Task: estimate the r2SCAN result for thin melt-quenched Al2O3 film on hcp Ru(10-10) (92 Å² surface cell, slab cut so its surface layer lies 0.78 Å above the subsurface layer, covered by 49 atoms per nm², mean of 2 samples) (remark: a learned potential made the layer).
Answer: mean Ru-Al bond length between added atoms and the substrate 2.85 Å and mean Ru-O bond length between added atoms and the substrate 2.18 Å